Calculated properties

According to r2SCAN+rVV10+SOC, Pd substituting for Au in Ni2AuSn4 (R-3m) (1 in 4) (remark: doubtful: it includes the strain energy of another functional's geometry) has a substitutional energy of -0.60 eV.
According to PET-OMat-S (machine-learned potential), Fe substituting for Ti in NiAs-type TiSe (P63/mmc) (1 in 18) has a substitutional energy of 1.97 eV.
According to DFT (PBEsol), Al substituting for Sn (site 1 of 4) in orthorhombic Sn5Ga3Ba2 (C222) (sublattice concentration 1/15) has a substitutional energy of 0.30 eV.
According to r2SCAN meta-GGA, Al substituting for B in AlB2-type YB2 (P6/mmm) (1 in 16) has a substitutional energy of 1.74 eV.
At the PET-OMAD-S (machine-learned potential) level, Ta substituting for Zr in Zr2WGe2 (P4/mbm) (1 in 12) shows a substitutional energy of 1.19 eV.
At the PET-MAD-S 1.6 (machine-learned potential) level, Pd substituting for Pt (site 2 of 2) in orthorhombic Pt4ScMgSi2 (Amm2) (sublattice concentration 1/12) shows a substitutional energy of 0.30 eV.
According to PET-MAD-S 1.6 (machine-learned potential), Se substituting for S in trigonal AgPd2S3 (P-3m1) (sublattice concentration 1/18) has a substitutional energy of 0.07 eV.
At the BEEF-vdW level, Au substituting for Co in CoGaGe (P4/nmm) (1 in 8) (remark: doubtful: it includes the strain energy of another functional's geometry) shows a substitutional energy of 1.52 eV.
According to DFT-LDA, Al substituting for Ga (next to 6 Cr, 4 Ga and 4 Mn) in tetragonal Ga2MnCr3 (P4mm) (sublattice concentration 1/8) (remark: doubtful: it includes the strain energy of another functional's geometry) has a substitutional energy of -0.27 eV.
According to DFT (PBEsol), In substituting for Pd in monoclinic Pd2Pt5Mg (C2/m) (sublattice concentration 1/8) (remark: doubtful) has a substitutional energy of -1.27 eV.
According to r2SCAN meta-GGA, Cd substituting for Ga (next to 6 Ga and 6 Ti) in trigonal Ga2TaTi3N2 (P3m1) (sublattice concentration 1/8) has a substitutional energy of 1.12 eV.
At the HSE06 hybrid DFT level, Al substituting for Si (site 4 of 5) in orthorhombic ordered Ge0.125Si0.875 (Pmma) (sublattice concentration 1/28) (remark: doubtful: it includes the strain energy of another functional's geometry) shows a substitutional energy of 1.09 eV.